Computed values

An S atom (in ClHSSb; bonded to H and Sb; accepting an H bond from O) of the adsorbed product of the step O-SbCl2* + H2S → O-SbCl(SH)* + HCl (earlier: SbCl3 binds at O-H and loses Cl as HCl) on silanol-terminated SiO2 (α-cristobalite, (101) face) with 4.9 single ≡Si–OH sites per nm² (coverage 0.61 per nm²) was studied in HSE06 ΔSCF on r2SCAN+rVV10 geometries (remark: its lab check passed, but had no case like this; the product may have lower forms; less sure, as electrons probably drifted into a level that the hole pulls down), where its S 2p3/2 binding energy (referenced to the vacuum level of the adsorbate-free surface, calibrated to one measured line) equals 168.60 eV.
Within r2SCAN+rVV10//rev-vdW-DF2, COOH adsorbed on Mo(110) precovered with 1.1 PhMe per nm² (1.75 nm² cell) (remark: the same calculation in rev-vdW-DF2 missed its lab check on clean surfaces) is found to have an E_f [H2O(g)/CH4(g)/H2(g) reference] of 0.59 eV.
Within DD-PBE0 on HSE06 geometries, the Al-C pair (Al(Hf)–C(O)) in ordered Hf0.5Zr0.5O2 (Pc) (polar orthorhombic phase, Hf and Zr in alternate (001) planes, charge 0, spin 1/2, on the O site with 2 Hf and 1 Zr at a mean 2.11 Å, about C1 symmetry, nucleus: O with 1 Hf at 2.03 Å and 2 Zr at 2.04 to 2.13 Å, 3.06 Å from the atom with the most spin) is found to have an isotropic hyperfine parameter a for ¹⁷O of -10.1 MHz, a ¹⁷O anisotropic hfi parameter (A∥ − a)/2 of -1.97 MHz, a ¹⁷O quadrupolar coupling constant C_Q of -0.68 MHz and a site spin magnetisation (Voronoi-cell integration) of 0.017 electrons.
Within ωB97M-V//r2SCAN+rVV10, the reaction O-H* + O-Zr(C5H5)(NMe2)2* → (O)2Zr(C5H5)(NMe2)* + HNMe2 (later ligand exchange; following O-H* + ZrCp(NMe2)3 → O-Zr(C5H5)(NMe2)2* + HNMe2; the grafted Zr is bonded to two O of the surface) on hydroxylated monoclinic HfO2(-111), with 2.3 terminal OH and 2.3 bridging OH per nm² (1.31 nm² cell) (remark: not checked against measurements) is found to have a ΔE_rxn (separated products) of 1.55 eV, a reaction energy to infinitely separated products (best site among those sampled) of 0.99 eV, a surface reaction energy excluding product desorption of 0.86 eV and a desorption energy of the volatile product of 0.68 eV.
Within r2SCAN, the substitutional Zr-Cl pair (both on Cu sites) in cubic copper (Fm-3m) (108-site supercell, 2.56 Å apart, on lattice sites 2.53 Å apart, sharing 2 host neighbours) is found to have a minimum Cl-Cu distance of 2.48 Å and a displacement of Cl from the ideal lattice site of 0.19 Å.
Within HSE06, the Li-Mg pair (Li(Ga)–Mg(Ga)) in wurtzite gallium mononitride (charge -1, spin 1, about Cs symmetry, nucleus: N with 2 Ga at 1.92 Å, 1 Mg at 2.04 Å and 1 Li at 2.19 Å, with the most spin) is found to have an isotropic hyperfine parameter A_iso of ¹⁴N of 12.0 MHz, an axial part b of the ¹⁴N hyperfine interaction (A∥ = a_iso + 2b) of 18.1 MHz, a C_Q(¹⁴N) of 5.12 MHz, a η of 0.44, a site spin magnetisation (Voronoi-cell integration) of 0.802 electrons and a s-projected spin magnetization within the atom's PAW sphere of 0.019 electrons.
inward H diffusion at the FM Co(0001) surface (the most weakly bound atom of an adsorbed layer of 14.7 H atoms/nm² (7 per cell), with the others left on the surface, from its most stable site on the surface to that up to 2.15 Å deep) was studied in RPBE on rescaled rev-vdW-DF2 geometries (remark: not checked against measurements; the saddle leads to a state with another adatom moved), where its overall activation barrier E_a (not ZPE-corrected) equals 0.71 eV.
Within HSE06, Ca-doped tetragonal (P42/nmc) Hf0.75Zr0.25O2 with Ca on 3.12% of cation sites and compensating vacancies on 1.56% of O sites (stress-free, one quasi-random Hf23Zr8CaO63 cell) (remark: not checked against measurements) is found to have a calculated band gap E_g (counting any defect levels) of 5.8 eV.
Zr migration by the vacancy mechanism in NbN (P-6m2) (on Nb's site, paired with a vacancy of Nb) was studied in RPBE on r2SCAN geometries (remark: not checked against measurements), where its solute–vacancy binding enthalpy at 0 K (positive when the pair is bound) equals 0.37 eV.
Within r2SCAN ΔSCF on r2SCAN+rVV10 geometries, an F atom (in F3S, which has no bond to the surface; bonded to S; F-S 1.68 Å) of reacted SF6 (split into F3S (with no bond to the surface) and 3 × F (on Al)) on clean (111) surface of aluminum (coverage 0.91 per nm²) (remark: not checked against measurements; other products may be lower; a charge-transfer final state, so the main line may lie higher) is found to have a F 1s BE shift (after adding the work function of the surface without adsorbates, reference: F attached to S in SF6 vapor) of -6.76 eV and an electronic relaxation part of the work-function-corrected fluorine 1s XPS shift vs. F attached to S in SF6 vapour (Φ of the adsorbate-free surface added) of -4.40 eV.
Tc incorporated on the Sn sublattice (Tc(Sn)) in rutile tin(IV) oxide (P42/mnm) (charge +1, spin 1, about C2h symmetry, nucleus: Tc with 6 O at 1.94 to 1.99 Å, part of the defect and with the most spin) was studied in DD-PBE0 on HSE06 geometries, where its site spin magnetisation (Voronoi-cell integration) equals 1.612 electrons.
Within PBEsol ΔSCF on HSE06 geometries, a Zr atom (bonded to 6 O at 1.94 to 2.49 Å; 2.6 Å from the defect's centre; 0.5 Å into the amorphous ZrO2 from the interface) at an O vacancy (charge +2; 2.0 Å into the amorphous Al2O3 from the interface) in a stack of amorphous ZrO2 on amorphous Al2O3 (remark: atoms' shifts narrowly missed their lab check; one small model of the interface; includes a wider rearrangement of the stack) is found to have a defect-induced shift in the Zr 3d binding energy of the same atom of 0.39 eV, an initial-state part of the defect-induced Zr 3d BE shift (same atom, with vs. without the defect) of 0.39 eV and a final-state component of the Zr 3d CLS vs. the same atom in the defect-free cell of 0.00 eV.
Within r2SCAN+rVV10, the band of the rock of CH3 bonded to Si (the highest in wavenumber of 3 such; 3 modes per cell) at the reacting site after the step N-H* + SiMe3(NMe2) → N-SiMe3* + HNMe2 on β-Si3N4(10-10) with surface densities of 4.5 nm⁻² for NH2 and 4.5 nm⁻² for NH (1.3 nm² cell) (remark: such values missed their lab check in r2SCAN+rVV10; the product may have lower forms) is found to have a harmonic frequency ω of the band's lowest-frequency mode of 850 1/cm, a maximum harmonic wavenumber among the band's modes of 865 1/cm, a harmonic wavenumber ν̃ probed by a surface-normal electric field of 850 1/cm and a harmonic wavenumber for an electric field parallel to the surface of 855 1/cm.
Ir(CH2CH)(C2H4)–acac bond cleavage in Ir(CH2CH)(C2H4)(acac)*, leaving Ir(CH2CH)(C2H4)* and acac*, on Ir(100) (acac: acetylacetonate) was studied in harmonic transition-state theory on r2SCAN+rVV10//rev-vdW-DF2 (remark: the same calculation in rev-vdW-DF2 missed its lab check on barriers; the saddle has no imaginary mode on a rigid slab; the barrier may be too low, as DFT didn't follow the whole path), where its log10 of the forward rate coefficient in s⁻¹ at 200 °C equals 4.4, its log10 of the forward rate coefficient in s⁻¹ at 300 °C equals 5.7, its log10 of the forward rate coefficient in s⁻¹ at 400 °C equals 6.7 and its base-10 logarithm of the per-site reverse rate constant in s⁻¹ at 300 °C and unit coverages equals 2.1.
An O atom (bonded to 1 Ga and 3 Zn; 3.50 Å from the defect) at an O vacancy holding one H (charge +1; as H on metal; the missing O was bonded to 2 Ga and 1 Zn; nearest metals Ga at 1.7 Å, Zn at 2.1 Å, Ga at 2.4 Å, Zn at 3.5 Å and Zn at 3.6 Å) in a-In–Ga–Zn–O with cation ratio In:Ga:Zn = 1:1:2 was studied in LAK on r2SCAN geometries (remark: such values missed their lab check; a learned potential made the glass), where its ¹⁷O QCC (C_Q) equals -3.28 MHz.
Within r2SCAN+rVV10, a top Mg atom (originally bonded to 5 Cl) carrying 2 acnac (the surface has 2 Cl fewer; acnac = 4-iminopent-2-en-2-olate) on MgCl2(10-14) (1.56 nm² cell) is found to have a Mg Bader charge of 1.76 e, a combined Bader charge of the ligands of -1.75 e, an outward shift of the Mg atom of 0.55 Å, a minimum Mg-surface bond length of 2.57 Å and a number of remaining Mg–surface bonds of 3.